DFT results

[HISS] Sn3NO4F3 (R3), at 10 GPa: cell volume per atom = 13 A^3/atom
[vdW-DF2] orthorhombic CoAu₅ (Cmmm, no. 65) (remark: not the ground state): density of states within about 0.2 eV of the Fermi energy = 0.428 states/eV per atom, spin polarisation near the Fermi level = -27.13 %, maximum local spin moment = 1.886 μB
[DFT (PBEsol)] monoclinic CsNa₂SbSeS₃ (Cm, no. 8) (remark: without LO-TO splitting): maximum zone-center phonon frequency (no LO-TO splitting) = 365 cm-1
[SCAN] CaNi2As2 (I4/mmm) (remark: doubtful: it includes the strain energy of another functional's geometry): formation enthalpy = -0.7 eV/atom
[r2SCAN+D3(BJ)] Sc2S3 (P-3m1): cell length a = 3.712 angstrom, cell parameter along the c axis = 8.949 angstrom, ρ = 2.893 g/cc, average nearest-neighbour interatomic distance = 2.517 angstrom, mean separation ⟨d⟩ between scandium and its 6 closest neighbors = 2.597 angstrom [experiment: Sc2S3 (Fddd): density = 2.91 g/cm³]
[DFT (r2SCAN)] monoclinic Au₂In₂SeS₃ (Cm, no. 8): hole effective mass (harmonic mean over directions) = 0.932 m_e
[DFT (PBEsol)] CSn3 (P3m1): formation enthalpy = 0.5 eV/atom
[r2SCAN+D3(BJ)] monoclinic InAlTe₃ (P2₁/m, no. 11) (remark: without LO-TO splitting): maximum zone-center phonon frequency (no LO-TO splitting) = 398 cm-1
[DFT (PBEsol)] CaCd7O8 (P3m1): formation enthalpy = -1.3 eV/atom
[DFT (PBEsol)] TiHfGe (P4/nmm): Voigt–Reuss–Hill shear modulus = 43.30 GPa, E_VRH = 116.2 GPa, elastic stiffness coefficient c11 = 142.4 GPa, elastic stiffness coefficient c12 = 120.1 GPa, elastic stiffness coefficient c13 = 79.15 GPa, elastic stiffness coefficient c33 = 278.5 GPa
[AM05] tetragonal ZnAl₂SnN₄ (I4̄, no. 82): cell volume per atom = 12 A^3/atom
[hybrid DFT (HSE06)] monoclinic BaAu₂Sn₂ (P2₁/m, no. 11): lowest q = 0 optical phonon frequency ν_opt (minus sign if imaginary) = 26.70 cm-1